Simulation summary

With PBEsol+DMFT, we obtain for rhombohedral PtCuF$_{6}$ [No. 148] (-1% strain applied along the [0001] axis) a largest lasting moment of a d shell in the paramagnet of 0.950 μB and a largest instantaneous moment of a d shell of 0.985 μB.
Calculations on tetragonal PdPtFeTa [No. 119] with PBEsol+DMFT yield a largest lasting moment of a d shell in the paramagnet of 1.920 μB, a largest instantaneous moment of a d shell of 2.367 μB and a mass enhancement of the quasiparticles of 3.622.
Calculations on orthorhombic CoB [No. 63] with PBEsol+DMFT yield a largest lasting moment of a d shell in the paramagnet of 0.113 μB, a largest instantaneous moment of a d shell of 1.411 μB and a mass enhancement of the quasiparticles of 1.315.
Calculations on trigonal InGeCrF$_{6}$ [No. 143] (+0.75% strain applied along the [11$\bar{2}$0] axis) with PBEsol+DMFT yield a largest lasting moment of a d shell in the paramagnet of 2.959 μB and a largest instantaneous moment of a d shell of 3.041 μB.
Calculations on TiCo2Al2 [I4/mmm] with PBEsol+DMFT yield a largest lasting moment of a d shell in the paramagnet of 0.569 μB, a largest instantaneous moment of a d shell of 1.659 μB and a mass enhancement of the quasiparticles of 1.902.
Calculations on tetragonal NbAsP [No. 129] with PBEsol+DMFT yield a largest lasting moment of a d shell in the paramagnet of 0.081 μB, a largest instantaneous moment of a d shell of 1.702 μB and a mass enhancement of the quasiparticles of 1.049.
With PBEsol+DMFT, we obtain for tetragonal ZnMnLa$_{6}$N$_{2}$ [No. 139] (+2.4% biaxial strain parallel to (110)) a largest lasting moment of a d shell in the paramagnet of 3.744 μB and a largest instantaneous moment of a d shell of 3.836 μB.
With PBEsol+DMFT, we obtain for CdI2-type TiTe$_{2}$ (+1% strain applied along the [1$\bar{1}$00] axis) a largest lasting moment of a d shell in the paramagnet of 0.114 μB, a largest instantaneous moment of a d shell of 1.543 μB and a mass enhancement of the quasiparticles of 1.154.
Calculations on orthorhombic NiZnYGe$_{2}$ [No. 22] with PBEsol+DMFT yield a largest lasting moment of a d shell in the paramagnet of 0.029 μB, a largest instantaneous moment of a d shell of 0.957 μB and a mass enhancement of the quasiparticles of 1.106.
Calculations on hexagonal Ni$_{2}$VIn$_{3}$Se$_{6}$ [No. 189] with PBEsol+DMFT yield a largest lasting moment of a d shell in the paramagnet of 0.432 μB, a largest instantaneous moment of a d shell of 1.837 μB and a mass enhancement of the quasiparticles of 1.278.
With PBEsol+DMFT, we obtain for TiRh4Zn2Ga [P4/mmm] a largest lasting moment of a d shell in the paramagnet of 0.030 μB, a largest instantaneous moment of a d shell of 1.526 μB and a mass enhancement of the quasiparticles of 1.116.
With PBEsol+DMFT, we obtain for tetragonal Pb$_{2}$NiZnY [No. 119] a largest lasting moment of a d shell in the paramagnet of 0.042 μB, a largest instantaneous moment of a d shell of 0.930 μB and a mass enhancement of the quasiparticles of 1.154.
With PBEsol+DMFT, we obtain for trigonal Rh$_{2}$CaO$_{6}$ [No. 162] a largest lasting moment of a d shell in the paramagnet of 0.439 μB, a largest instantaneous moment of a d shell of 1.542 μB and a mass enhancement of the quasiparticles of 1.308.
With PBEsol+DMFT, we obtain for La4Pd3O8 [I4/mmm] (+1.6% biaxial strain in the (001) plane) a largest lasting moment of a d shell in the paramagnet of 0.245 μB, a largest instantaneous moment of a d shell of 0.944 μB and a mass enhancement of the quasiparticles of 1.880.
Calculations on orthorhombic Ir$_{6}$RuFe [No. 65] with PBEsol+DMFT (remark: not the ground state) yield a largest lasting moment of a d shell in the paramagnet of 1.218 μB, a largest instantaneous moment of a d shell of 2.182 μB and a mass enhancement of the quasiparticles of 1.483.
Calculations on La2Ni2AsSb [Amm2] with PBEsol+DMFT yield a largest lasting moment of a d shell in the paramagnet of 0.050 μB, a largest instantaneous moment of a d shell of 0.991 μB and a mass enhancement of the quasiparticles of 1.126.